| Formula | Space group | System | Method | Remark | Result | observed |
|---|---|---|---|---|---|---|
| GeS2 | I-42d | +1% uniaxial strain along [110] | GLLB-SC | - | theoretical band gap Eg 4.21 eV | unstrained GeS2 (amorphous): optical gap 3.07 eV (298 K, Tauc gap) |
| TiCoPtAl | No. 47 | biaxially strained by -2.4% in the (001) plane | DFT (PBE) | - | first-shell Ti bond distance (max.) 2.899 angstrom; perpendicular strain ε⊥ along the (001) normal 2.357 % | - |
| Cs2PdF6 | No. 225 | +2% uniaxial deformation along [111], cell otherwise fixed | PET-OMAD-S (machine-learned potential) | - | total energy per atom referenced to zero strain 0.621 meV atom⁻¹; σ_uniaxial (tensile > 0) 0.471 GPa | - |
| PbGeO2 | No. 8 | under 2 GPa | rev-vdW-DF2 | - | electron effective mass m* 0.43 m₀ | - |
| SnGe4Si7 | No. 8 | uniaxial strain ∥ [010]: +0.75% | DFT (PBE) | - | theoretical direct band gap 0.307 eV | - |
| KLuS2 | R-3m | +1.5% biaxial strain in the (10-10) plane | DFT (PBEsol) | - | lowest optical phonon frequency at Γ (imaginary shown as negative) 92.73 cm⁻¹; average high-frequency dielectric constant 5.088; zero-frequency electronic refractive index (directional average) 2.256 | - |
| SnBi2S2Te2 | No. 119 | - | DFT (PBE) | - | lattice parameter along the a axis 6.136 angstrom; cell parameter along the c axis 11.34 angstrom; density ρ 6.656 g cm⁻³; ⟨dNN⟩ 2.939 angstrom | - |
| ZrSSe | P3m1 | - | GFN1-xTB (tight binding) | doubtful: it relaxed to a cell whose proportions differ from the given one's by over 8% | atomic volume 23.0 Å^3/atom | - |